Computed values

crystal	symmetry	functional	a [Å]	b [Å]	cell length c [Å]
Ga5InPSb5	Pmm2	PBEsol	4.290	4.296	18.21